Simulation summary

When Mg3La3Cu3As2P4 (space group Cm, No. 8) is calculated with AM05 (remark: doubtful: it includes the strain energy of another functional's geometry), the energy of mixing ΔE_mix (reference states: MgLaCuP2 and MgLaCuAs2, both in space group P3m1) is 1.847 meV/atom.
We ran HSE03 on LaCo2Ga5 (space group Immm) and found that its calculated energy gap is 0.0 eV.